Calculated properties

bixbyite indium sesquioxide, Sn on the In site paired with the O self-interstitial, charge +1, C1 symmetry, local vibrational mode: the only one found about its light atoms, mainly a stretch of O-O | HSE06 at r2SCAN's lattice (remark: its lab check passed, but had no case like this) | vibrational frequency in the harmonic approximation: 1018 cm^-1
bare Mo(110) surface, band of the symmetric Mo-O stretch of O bonded to three Mo (one mode per cell) at the reacting site after the step OH* → O* + H* (earlier: OH is adsorbed alone), cell area 1.1 nm² | rev-vdW-DF2 (remark: such values missed their lab check in r2SCAN+rVV10; the product may have lower forms) | vibrational frequency in the harmonic approximation: 530 cm^-1
bare Pt(111) surface, band of the antisymmetric Pt-O stretch of O bonded to three Pt (2 modes per cell) at the reacting site after the step MoO2Cl2 → MoOCl2* + O*, cell area 1.1 nm² | DFT-PBEsol (remark: such values missed their lab check in r2SCAN+rVV10; the product may have lower forms) | intensity-weighted mean harmonic frequency: 396 cm^-1
a-InGaZnO$_4$ surface at a coverage of 6.9 OH/nm², band of the Ga-O stretch of OH bonded to Ga (one mode per cell) at the reacting site before the step O-H* + O-SiH3* → (O)2SiH2* + H2 (earlier: SiH3(NiPr2) binds at O-H and loses NiPr2 as HNiPr2), cell area 1.2 nm² | DFT-PBEsol (remark: such values missed their lab check in r2SCAN+rVV10; one small patch, and a learned potential made the glass) | vibrational frequency in the harmonic approximation: 594 cm^-1
HfO2 in Pca21, Si on Hf's site next to Si on Hf's site, charge -2, C1 symmetry, local vibrational mode: the 2nd highest of 7 | DFT (r2SCAN) (remark: its lab check passed, but had no case like this) | vibrational frequency in the harmonic approximation: 923 cm^-1 | ω$_{harm}$ (both defect Si atoms as ³⁰Si instead of ²⁸Si): 916 cm^-1 | ω$_{harm}$ (¹⁶O→¹⁸O, one O at 1.64 Å from defect Si): 910 cm^-1
α-cristobalite SiO$_2$(101) slab bearing 4.9 single silanols (≡Si-OH) per square nanometer of surface, band of the O-H stretch of hydrogen-bonded OH bonded to Si (one mode per cell) at the reacting site before the step O-HfCl(OH)2* + H2O → O-Hf(OH)3* + HCl (earlier: HfCl4 binds at O-H and loses Cl as HCl, then H2O replaces the grafted group's Cl with OH, releasing HCl (twice)), cell area 1.6 nm² | DFT-PBEsol (remark: such values missed their lab check in r2SCAN+rVV10) | vibrational frequency in the harmonic approximation: 3141 cm^-1
hydroxylated α-Al2O3(0001), with 15.3 bridging OH per nm², band of the O-H stretch of hydrogen-bonded OH bonded to two Al (the lower in wavenumber of 2 such; one mode per cell) at the reacting site after the step O-SiMe3* + AlMe3 → O-AlMe2* + SiMe4 (earlier: SiMe3(NMe2) binds at O-H and loses NMe2 as HNMe2), 1.4 nm² cell | r2SCAN+rVV10 (remark: such values missed their lab check in r2SCAN+rVV10; the product may have lower forms) | vibrational frequency in the harmonic approximation: 3610 cm^-1 | harmonic wavenumber ν̃ of the deuterated analogue (D instead of H): 2629 cm^-1
bare Rh(111) surface, band of the symmetric In-C stretch of CH3 bonded to In (one mode per cell) at the reacting site after the step InMe3 → InMe2* + Me*, cell area 1.0 nm² | r2SCAN+rVV10 (remark: such values missed their lab check in r2SCAN+rVV10; the product may have lower forms) | vibrational frequency in the harmonic approximation: 447 cm^-1 | harmonic wavenumber ν̃ of the deuterated analogue (D instead of H): 410 cm^-1
molybdenite (molybdenum(IV) sulfide) in P6$_3$/mmc, C on the S site paired with a missing S atom, 2H polytype, at the measured lattice, charge -1, Cs but nearly C3v symmetry, local vibrational mode: the 3rd highest of 3 | DFT (r2SCAN) | vibrational frequency in the harmonic approximation: 532 cm^-1 | harmonic LVM frequency (defect carbon as ¹³C instead of ¹²C): 518 cm^-1
diamond (carbon), substitutional Al paired with substitutional B, charge +1, nearly C3v symmetry, local vibrational mode: the 2nd highest of 2 | DFT (r2SCAN) | vibrational frequency in the harmonic approximation: 1363 cm^-1 | harmonic vibrational frequency with the defect's ¹¹B replaced by ¹⁰B: 1384 cm^-1
Ru(0001) with 0.25 ML of O in hcp hollows, (2×2), band of the rock of CH3 bonded to Al (mixed with the rock of CH3 bonded to Al and Ru; the lower in wavenumber of 2 such; one mode per cell) at the reacting site after the step AlMe3 → AlMe2* + Me*, cell area 1.0 nm² | DFT-PBEsol (remark: such values missed their lab check in r2SCAN+rVV10; the product may have lower forms) | vibrational frequency in the harmonic approximation: 640 cm^-1
bare Ir(111), band of the bend of CH bonded to two C and Ru (the 5th highest in wavenumber of 5 such; 3 modes per cell) at the reacting site after the step Ru(EtCp)2 → C14H17Ru* + H* (Ru(EtCp)2 dissociates at a C-H bond of an ethyl's CH3), 1.0 nm² cell | rev-vdW-DF2 (remark: such values missed their lab check in r2SCAN+rVV10; the product may have lower forms) | intensity-weighted mean harmonic frequency: 797 cm^-1
otherwise H-covered Si(001)-2×1, band of the Si-Cl stretch of Cl bonded to Si (one mode per cell) at the reacting site before the step Cl* + H* → HCl(g) (with both atoms from the first of two neighbouring top atoms that aren't dimerised (SiH-Cl and GeH-H); each site atom also has an outer H), 2.4 nm² cell | rev-vdW-DF2 | vibrational frequency in the harmonic approximation: 508 cm^-1
zinc(II) oxide, Mg on the Zn site paired with Si on the Zn site, charge +2, Cs symmetry, local vibrational mode: the 6th highest of 9 found about its light atoms, mainly a stretch of O-Mg, in a phonon gap | DFT (r2SCAN) (remark: its lab check passed, but had no case like this; further local modes may be missing) | vibrational frequency in the harmonic approximation: 346 cm^-1 | ω$_{harm}$ (defect ²⁸Si → ³⁰Si): 346 cm^-1 | harmonic vibrational wavenumber after ²⁴Mg → ²⁶Mg substitution of the defect Mg atom: 342 cm^-1
bare W(110) surface, band of the symmetric W-N stretch of N bonded to two C and two W (mixed with the motion of the slab's own bonds; one mode per cell) at the reacting site after the step SiMe3(NMe2) → SiMe3* + NMe2*, cell area 1.1 nm² | rev-vdW-DF2 (remark: such values missed their lab check in r2SCAN+rVV10; the product may have lower forms) | vibrational frequency in the harmonic approximation: 301 cm^-1
3C-SiC in F-43m, Al on Si's site next to C on Si's site, 3C polytype, charge -1, Cs symmetry, local vibrational mode: the 2nd highest of 4, mostly of atoms other than the defect's C, in a phonon gap | PBEsol at r2SCAN's lattice (remark: its lab check passed, but had no case like this) | vibrational frequency in the harmonic approximation: 707 cm^-1